First-principles data

r2SCAN meta-GGA gives P impurity at the fcc Ir Σ9 (114)[1$\bar{1}$0] symmetric tilt GB (taking the place of iridium atoms, 3.19 solute atoms per square nanometre) (remark: a lower structure may exist) a shortest P-Ir contact of 2.33 Å, a minimum P-P distance of 2.72 Å, a P solute Bader net charge of 0.35 e and a solute-induced expansion normal to the boundary (relative to the clean boundary) of -0.15 Å.